DFT-r2SCAN predicts that Li4TcH6 in C2/c, #15 has an electron DOS effective mass of 2.5 m_e, a N_c at 300 K of 9.8e+19 per cm³, a ΔE to next CB (same spin) of 0.29 eV, an opposite-spin CB edge relative to the overall CB minimum of 1.91 eV, a m_h* of 7.5 m_e and a density of states effective mass of holes of 6.9 m_e. DFT-r2SCAN gives Bi3TaO7 in P-1, #2 an electron DOS effective mass of 3.0 m_e, a N_c at 300 K of 1.3e+20 per cm³, a spacing of the two lowest CBs of 0.30 eV, a m_h* of 1.2 m_e, a density of states effective mass of holes of 1.4 m_e and an effective density of states in the valence band at 300 K of 4.2e+19 per cm³. DFT-r2SCAN predicts that potassium Kurrol's salt (KPO3) has an electron DOS effective mass of 0.55 m_e, a N_c at 300 K of 1e+19 per cm³, a spacing of the two lowest CBs of 0.61 eV, a m_h* of 32 m_e, a density of states effective mass of holes of 18 m_e and an effective density of states in the valence band at 300 K of 1.8e+21 per cm³. r²SCAN+rVV10 gives C16H10ClN3O2Zn in P21/m, #11 an electron DOS effective mass of 2.6 m_e, a N_c at 300 K of 1e+20 per cm³, a spacing of the two lowest CBs of 0.04 eV, a m_h* of 2.1 m_e, a density of states effective mass of holes of 3.0 m_e and an effective density of states in the valence band at 300 K of 1.3e+20 per cm³.